formula, space group, functional, result, lab value
BPO4, Cc, GGA-PBE, density 2.61 g/cm³; energy above competing phases 8 meV/atom; cohesive energy 5.98 eV/atom, "BPO4 (tetragonal, I-4): density 2.804 g/cm³ (X-ray density, grown by chemical transport)"
orthorhombic U3Cu4Ge4, Immm, r2SCAN meta-GGA, energy given off in reacting with ice 2.95 eV per molecule, -
palmierite-type potassium strontium sulfate, -, r2SCAN meta-GGA, computed band gap 6.83 eV, -
orthorhombic LaTeI, Pmmn, r²SCAN+D4, density 4.96 g/cm³; energy above competing phases 56 meV/atom, -